Calculated properties

## AsRb3Te4 [I-43m, No. 217]
r2SCAN+rVV10 results
remark: the crystal is unstable
−ΔE_rxn for O2 uptake: 7.70 eV per molecule

## H5LiMg2Os [P4/nmm, No. 129]
r²SCAN results
calculated density: 5.30 g/cc
cohesive energy per atom: 3.06 eV per atom

## Ca3AlAs3 [Pnma], anion: As
r2SCAN+rVV10 results
energy change on hydrolysis to give AsH3: -1.40 eV per H₂O

## AlCo16Fe6Zr6 [Fm-3m, No. 225]
r²SCAN results
magnetic moment per atom: 1.16 Bohr magnetons per atom

## I7PoTa3 [P3m1, No. 156]
HSE06 results
calculated direct gap Eg^dir: 1.07 eV

## Cs2GeBrF5 [I4mm]
r2SCAN+rVV10 results
magnetic moment per atom: 0.00 Bohr magnetons per atom

## CuMg3O4 [C2/m, No. 12]
a test of r2SCAN's magnetic order (no splitting calculated) results
average altermagnetic spin splitting (HSE06): 0.000 eV

## GaI3 [P63/mmc, No. 194]
HSE06+D3 results
calculated direct gap Eg^dir: 2.76 eV
calculated density: 3.46 g/cc
energy relative to competing phases: 203 meV/atom
experiment: GaI3 (phase not stated): density = 4.5 g/cm³